{"formula": "Ba2Pt3PdGa4", "sg": "C222", "case": "neutral palladium-on-gallium antisite defect (site 1 of 3), 30-atom supercell", "xc": "WC", "average DOS within approximately ±0.4 eV of the Fermi level [states/eV per atom]": 0.503}
{"formula": "AgSeO3", "sg": "P2_1/m", "case": "atomically thin sheet, 2 layers thick", "xc": "r2SCAN+D3(BJ)", "average nearest-neighbor distance ⟨d_NN⟩ [Å]": 1.797, "distance between the outermost atomic planes [Å]": 12.19, "mean spacing of neighbouring layers [Å]": 7.358}
{"formula": "Mg5Zr3Ta", "sg": "Imm2", "xc": "PET-OMAD-S (machine-learned potential)", "formation energy per atom [eV/atom]": 0.08}
{"formula": "MgRhSi2", "sg": "Cmcm", "xc": "DFT (PBEsol)", "average volume per atom [A^3/atom]": 15.0}
{"formula": "IrRh3Cu3(0001) surface", "sg": "P6_3/m", "case": "d_slab = 6.5 Å", "xc": "optB88-vdW", "average DOS within approximately ±0.2 eV of the Fermi level [states/eV per atom]": 1.227}
{"formula": "Ba2LaRuO6", "sg": "R-3", "case": "lutetium incorporated on the barium sublattice, 1/6 substitution", "xc": "hybrid DFT (HSE06)", "remark": "not the ground state; doubtful: it includes the strain energy of another functional's geometry", "ΔE_sub [eV]": -0.79}
{"formula": "CuI2O6", "sg": "P2_1/m", "case": "neutral copper vacancy, 36-atom cell, μ_i = μ_i(pure element)", "xc": "r2SCAN+rVV10", "E_f [eV]": 3.84}
{"formula": "Ruddlesden-Popper Sr3Mn2O7", "case": "neutral strontium vacancy (9-fold site), 48-atom cell, μ_i = μ_i(pure element)", "xc": "DFT (PBEsol)", "remark": "not the ground state", "E_f [eV]": 7.29}
{"formula": "BaH4P2O8", "sg": "Pccn", "case": "neutral H vacancy (site 2 of 2), 60-atom cell", "xc": "hybrid DFT (HSE06)", "calculated maximum bandgap in the neighbourhood of the Fermi energy [eV]": 5.015, "calculated electronic gap between occupied and empty levels [eV]": 2.514, "total magnetization of the cell [μB]": 1, "largest local spin magnetic moment μ_spin [μB]": 0.546}
{"formula": "CoC4N2H4Cl2", "sg": "Cmmm", "case": "sheet, 3 layers", "xc": "rVV10", "remark": "doubtful", "cleavage energy E_cl [J m-2]": 0.35}
{"formula": "CuHg2InS4", "sg": "Pmn2_1", "case": "silicon incorporated on the indium sublattice, 1/4 substitution", "xc": "MS-PBEl", "remark": "doubtful: it includes the strain energy of another functional's geometry", "ΔE_sub [eV]": 0.89}
{"formula": "YRhAu2", "sg": "I4/mmm", "case": "(100) surface, 6.0 Å film", "xc": "DFT (PBEsol)", "average DOS within approximately ±0.2 eV of the Fermi level [states/eV per atom]": 0.748}
{"formula": "NaAuPbSe2", "sg": "P2/c", "xc": "DFT (PBEsol)", "formation energy per atom [eV/atom]": -0.52}
{"formula": "damiaoite (PtIn2)", "case": "scandium incorporated on the indium sublattice, 1/16 substitution", "xc": "HSEsol", "average DOS within approximately ±0.4 eV of the Fermi level [states/eV per atom]": 0.368}
{"formula": "Sc2HfCu(110) surface", "sg": "P4/mmm", "case": "d_slab = 8.9 Å", "xc": "hybrid DFT (HSE06)", "average DOS within approximately ±0.2 eV of the Fermi level [states/eV per atom]": 0.825}
{"formula": "LaNi2SnP(100) surface", "sg": "P4/nmm", "case": "d_slab = 10.6 Å", "xc": "DFT (LDA)", "average DOS within approximately ±0.2 eV of the Fermi level [states/eV per atom]": 0.669}
{"formula": "Sr2Mg6Sn3", "sg": "P-62m", "xc": "PET-MAD-S 1.6 (machine-learned potential)", "compression modulus [GPa]": 34}
{"formula": "La3LuAl4O12", "sg": "Im-3m", "xc": "HISS", "calculated band-gap energy [eV]": 5.61}
{"formula": "Sc4IrNiCu2", "sg": "R-3m", "case": "neutral copper vacancy, 32-atom supercell", "xc": "DFT (r2SCAN)", "average DOS within approximately ±0.4 eV of the Fermi level [states/eV per atom]": 0.649}
{"formula": "La2PtAl", "sg": "R3m", "xc": "hybrid DFT (HSE06)", "remark": "doubtful: it includes the strain energy of another functional's geometry", "formation energy per atom [eV/atom]": -0.83}
{"formula": "Pt2CuIn4", "sg": "R-3m", "case": "palladium incorporated on the platinum sublattice, 1/8 substitution", "xc": "DFT (PBEsol)", "ΔE_sub [eV]": 0.22}
{"formula": "BiSF", "case": "oxygen incorporated on the sulfur sublattice in a sheet, with 14.3% oxygen", "xc": "DFT (r2SCAN)", "remark": "doubtful", "electron affinity (EA) [eV]": 5.03}
{"formula": "Pt8Ge", "sg": "I4/mmm", "xc": "PET-MAD-S 1.6 (machine-learned potential)", "average volume per atom [A^3/atom]": 15.3}
{"formula": "MgSc2TaN4", "sg": "P2/m", "case": "W substituting for Ta, 1 in 4", "xc": "vdW-DF2", "ΔE_sub [eV]": 2.00}
{"formula": "CeAu4Zn2", "sg": "I4/mmm", "xc": "DFT (PBEsol)", "formation energy per atom [eV/atom]": -0.48}
{"formula": "ZB InP", "case": "lutetium incorporated on the indium sublattice, 1/16 substitution", "xc": "DFT (r2SCAN)", "ΔE_sub [eV]": -1.43}
{"formula": "YNiSiN(100) surface", "sg": "P4/nmm", "case": "d_slab = 9.0 Å", "xc": "DFT (PBEsol)", "calculated band-gap energy [eV]": 0.00}
{"formula": "Ba3SeO6", "sg": "R-3", "case": "cesium incorporated on the barium sublattice (6-fold site), 1/9 substitution", "xc": "PBEsol+D3(BJ)", "total magnetization of the cell [μB]": 0.988, "largest local spin magnetic moment μ_spin [μB]": 0.090}
{"formula": "Ti2Co3NiSi3Ge", "sg": "P1", "xc": "r2SCAN+rVV10", "average DOS within approximately ±0.4 eV of the Fermi level [states/eV per atom]": 0.631, "mixing enthalpy with respect to C222 Ti2Co3NiSi4 and C222 Ti2Co3NiGe4 [meV/atom]": 1.290}
{"formula": "La2TiMn3B4", "sg": "C222", "xc": "MACE-MPA-0 (machine-learned potential)", "remark": "doubtful: the cell and its end members may not have kept one structure", "mixing enthalpy with respect to I4/mmm LaMn2B2 and I4/mmm LaTi2B2 [meV/atom]": 22.45}
{"formula": "TiSiNbGe3", "sg": "C2", "xc": "rev-vdW-DF2", "average DOS within approximately ±0.2 eV of the Fermi level [states/eV per atom]": 0.331}
{"formula": "Cd3ZnSe3Te", "sg": "Cm", "xc": "DFT (PBEsol)", "m_h* (harmonic average over directions) [m_0]": 0.159, "isotropic shear modulus μ (Hill approximation) [GPa]": 16.45, "modulus of elasticity (Hill average) [GPa]": 44.51, "ν_H": 0.353, "longitudinal sound velocity v_l (polycrystalline) [km s⁻¹]": 3.568}